KMg₃ZnBi₃ [#160] was studied in DFT (PBEsol) (remark: doubtful: the cell and its end members may not have kept one structure), where its energy of mixing from KMg4Bi3 and KZn4Bi3 in the R-3m structure equals 13.04 meV/atom.